We ran SevenNet-0 (machine-learned potential) on the (100) surface plane of In1 Ni2 Sb1 (space group No. 31) (t_film = 7.6 Å) and found that its surface formation energy is 0.8 J m-2.